| crystal | space group | case | functional | remark | E_vac − E_CBM [eV] |
|---|---|---|---|---|---|
| LaCuOTe(001) slab | P4/nmm | top layer a half-occupied layer of Cu, then Te, from the bulk band edges | DFT-r2SCAN | - | 3.41 |
| TlSbTe₂(10-14) slab | R-3m | top layer Te, then TlSb, from the bulk band edges | r2SCAN+rVV10 | - | 4.18 |
| Ni(N₂H₅)₂(SO₄)₂(001) slab | P-1 | top layer H, then H and 2 O, from the bulk band edges | r2SCAN+U+rVV10 | - | 1.95 |
| La₂Ti₄O₁₁(100) slab | C2/c | top layer O, then La, from the bulk band edges | DFT-HSE06 | - | 2.47 |
| MnF₅(021) slab | Pnma | top layer a half-occupied layer of F, then F, 2 F, Mn, 2 F, a half-occupied layer of F and F, from the bulk band edges | r2SCAN+rVV10 | The electron affinity lies outside the usual range, so it may be wrong | 9.29 |
| Ag₂MgSnSe₄(103) slab | I-42m | top layer Ag, then Se and Mg, from the bulk band edges | r2SCAN+rVV10 | - | 5.08 |
| NiGaCr₄S₈(110) slab | F-43m | top layer S (out of CrS₂), then CrS (out of CrS₂), NiGaCr₂S₄ and CrS₂, from the bulk band edges | DFT-r2SCAN | - | 5.00 |
| ZnN4H8Te | P21 | (001) surface, ending in H over H (out of HTe), NH (out of N2H3), N, half a plane of H, NH2 (out of N2H3), H, Te (out of HTe) and Zn, from the bulk band edges | r2SCAN+rVV10 | - | 0.89 |
| gamma0-Li₂ZnSiO₄(10-2) slab | - | top layer Li, then O, from the bulk band edges | DFT-HSE06 | - | 1.17 |
| C₆H₁₅NO₈(101) slab | P2₁ | top layer H, then 2 H (out of C₂H₃O₅), CH, CH (out of CH₂), N, H (out of 3 H), HO, H, O, 2 H (out of 3 H), 2 H, H (out of CH₂), O, C₂HO₅ (out of C₂H₃O₅) and C₄H₂, from the bulk band edges | r2SCAN+rVV10 | - | 0.16 |
| double perovskite Ba2MnMoO6 | Fm-3m | (100) surface, ending in MnMoO4 over O, from the bulk band edges | r2SCAN+U | - | 4.00 |
| Cu₂CdSiS₄(105) slab | I-42m | top layer S, then Cu, Si, S and S, from the bulk band edges | DFT-r2SCAN | - | 3.86 |